Simulation summary

TASK on r²SCAN+rVV10 geometries predicts that tetragonal-phase (P4mm) PbTiO3(001) with RuO2-terminated SrRuO3(001) top and bottom contacts shorted together (t = 17 cation planes, PbO termination, cubic SrRuO3 perovskite electrodes at the film's in-plane lattice constant, abrupt monodomain slab, complete Ca substitution of the film's top terminal cation plane) (remark: not checked against measurements; sensitive to spin; a band edge is near the Fermi level in r2SCAN+rVV10, so carriers may spill into the film; such voltages were far off in lab checks, mostly with the wrong sign) has a built-in voltage (top electron barrier minus bottom, at zero displacement field) of 0.06 V. LDA on r²SCAN+rVV10 geometries gives a short-circuited TiN(111)/Hf0.5Zr0.5O2(001)/TiN(111) capacitor with a polar Pca2_1 film and N-terminated electrodes (8 cation planes thick, ordered alloy, rock-salt TiN strained to fit the film, abrupt single-domain model, polarization counted from cubic fluorite, with 1/2 H added for each outermost cation at its top interface) (remark: not checked against measurements; an electrode reconstructed; such voltages were far off in lab checks, mostly with the wrong sign) a built-in voltage (top electron barrier minus bottom, at zero displacement field) of -0.33 V. RPBE on r²SCAN+rVV10 geometries gives a shorted FeCAP made of (001)-oriented Pca21 Hf0.5Zr0.5O2 and Mo(110) electrodes (8 cation planes, ordered alloy, bcc Mo strained to fit the film, single-domain abrupt model, P vs cubic fluorite, top-interface electrode layer of Ru instead of Mo) (remark: not checked against measurements; an electrode reconstructed; such voltages were far off in lab checks, mostly with the wrong sign) a built-in voltage (top electron barrier minus bottom, at zero displacement field) of 0.56 V. TASK on r²SCAN+rVV10 geometries gives a wurtzite Al0.67Sc0.33N(0001) capacitor with short-circuited Mo(110) electrodes (8 cation planes thick, ordered alloy with zigzag chains of the rarer cation, bcc Mo strained to fit the film, abrupt single-domain model, with 1/3 N removed for each outermost cation at its top interface) (remark: not checked against measurements; such voltages were far off in lab checks, mostly with the wrong sign) a built-in voltage (top electron barrier minus bottom, at zero displacement field) of -0.38 V. PBEsol on r²SCAN+rVV10 geometries gives a wurtzite Al0.67Sc0.33N(0001) capacitor with short-circuited Pt(111) electrodes (8 cation planes thick, ordered alloy with zigzag chains of the rarer cation, fcc Pt strained to fit the film, abrupt single-domain model, with Mo in place of the metal of the electrode's first plane at its top interface) (remark: not checked against measurements; an electrode reconstructed; such voltages were far off in lab checks, mostly with the wrong sign) a built-in voltage (top electron barrier minus bottom, at zero displacement field) of -0.79 V. RPBE on r²SCAN+rVV10 geometries predicts that a shorted capacitor of polar (Pca21) Hf0.5Zr0.5O2 (111) between Pt(111) electrodes (6 cation planes thick, ordered alloy, fcc Pt strained to fit the film, abrupt single-domain model, polarization counted from cubic fluorite, with 1/2 O added for each outermost cation at its top interface) (remark: not checked against measurements; an electrode reconstructed; such voltages were far off in lab checks, mostly with the wrong sign) has a built-in voltage (top electron barrier minus bottom, at zero displacement field) of 0.75 V. TASK on r²SCAN+rVV10 geometries gives a shorted FeCAP made of (111)-oriented Pca21 ZrO2 and Ru(0001) electrodes (6 cation planes thick, hcp Ru strained to fit the film, abrupt single-domain model, polarization counted from cubic fluorite, with 1/2 O added for each outermost cation at its top interface) (remark: not checked against measurements; such voltages were far off in lab checks, mostly with the wrong sign) a built-in voltage (top electron barrier minus bottom, at zero displacement field) of 0.40 V. LDA on r²SCAN+rVV10 geometries gives a shorted capacitor of wurtzite Al0.67Sc0.33N (0001) between Ti-ended TiN(111) electrodes (8 cation planes thick, ordered alloy with zigzag chains of the rarer cation, rock-salt TiN strained to fit the film, single domain, with Si in place of all the outermost cations at its top interface) (remark: not checked against measurements; the electrode is strained by up to 5.6%; an interface reacted; carriers spilled into the film in r2SCAN+rVV10, so barriers and fields reflect a pinned band edge, not the interface; such voltages were far off in lab checks, mostly with the wrong sign) a built-in voltage (top electron barrier minus bottom, at zero displacement field) of -0.43 V. TASK on r²SCAN+rVV10 geometries gives FE Hf0.5Zr0.5O2(111) (Pca2_1) between (111)-oriented rhodium plates with no voltage across them (6 cation planes thick, ordered alloy, fcc Rh strained to fit the film, abrupt single-domain model, polarization counted from cubic fluorite, with 1/2 F added for each outermost cation at its top interface) (remark: not checked against measurements; rough, as the potential in the film isn't linear; such voltages were far off in lab checks, mostly with the wrong sign) a built-in voltage (top electron barrier minus bottom, at zero displacement field) of 0.05 V. RPBE on r²SCAN+rVV10 geometries predicts that a shorted capacitor of wurtzite AlN (0001) between Pt(111) electrodes (8 cation planes thick, fcc Pt strained to fit the film, abrupt single-domain model, with 1 N added for each outermost cation at its top interface) (remark: not checked against measurements; an electrode reconstructed; such voltages were far off in lab checks, mostly with the wrong sign) has a built-in voltage (top electron barrier minus bottom, at zero displacement field) of -0.29 V. PBEsol on r²SCAN+rVV10 geometries gives a shorted Hf0.5Zr0.5O2-based FeCAP (Pca21 phase, (001) orientation) with CoSi2(001) electrodes terminated by silicon (8 cation planes thick, ordered alloy, fluorite-type CoSi2 strained to fit the film, abrupt single-domain model, polarization counted from cubic fluorite, with 1/2 O added and 1/2 H added for each outermost cation at its top interface) (remark: not checked against measurements; the electrode is strained by up to 5.1%; an electrode reconstructed; electrons in the film probably pin an interface's barrier; such voltages were far off in lab checks, mostly with the wrong sign) a built-in voltage (top electron barrier minus bottom, at zero displacement field) of -0.07 V. PBEsol on r²SCAN+rVV10 geometries predicts that a shorted FeCAP made of (111)-oriented Pca21 Hf0.5Zr0.5O2 and Ru(0001) electrodes (6 cation planes thick, ordered alloy, hcp Ru strained to fit the film, abrupt single-domain model, polarization counted from cubic fluorite, with In in place of all the outermost cations and 1/2 O removed for each outermost cation at its top interface) (remark: not checked against measurements; such voltages were far off in lab checks, mostly with the wrong sign) has a built-in voltage (top electron barrier minus bottom, at zero displacement field) of 0.75 V. LDA on r²SCAN+rVV10 geometries gives a shorted FeCAP made of (001)-oriented Pca21 Hf0.5Zr0.5O2 and W(110) electrodes (8 cation planes, ordered alloy, bcc W strained to fit the film, single-domain abrupt model, P vs cubic fluorite, top-interface electrode layer of Pt instead of W) (remark: not checked against measurements; an electrode reconstructed; such voltages were far off in lab checks, mostly with the wrong sign) a built-in voltage (top electron barrier minus bottom, at zero displacement field) of 0.67 V. PBEsol on r²SCAN+rVV10 geometries predicts that a short-circuited TiN(111)/HfO2(001)/TiN(111) capacitor with a polar Pca2_1 film and Ti-terminated electrodes (8 cation planes thick, rock-salt TiN strained to fit the film, abrupt single-domain model, polarization counted from cubic fluorite, with 1/2 O removed for each outermost cation at its top interface) (remark: not checked against measurements; electrons in the film probably pin an interface's barrier; such voltages were far off in lab checks, mostly with the wrong sign) has a built-in voltage (top electron barrier minus bottom, at zero displacement field) of -0.30 V.